| formula | space group | case | functional | displacement d_max of the most displaced host atom [Å] |
|---|---|---|---|---|
| Tl3AsSe3 | R3m | neutral Se_i defect, 28-site supercell | r2SCAN meta-GGA | 0.945 |
| InGa4NAs4 | R3m | neutral V_N defect, 40-site supercell | r2SCAN meta-GGA | 0.403 |
| ordered Mg0.25Zn0.75WO4 | P2 | neutral Mg_i defect, 24-site supercell | r2SCAN meta-GGA | 0.363 |
| LaTi2AlO6 | Pmc2_1 | neutral V_O defect (site 1 of 4), 40-site supercell | r2SCAN meta-GGA | 0.462 |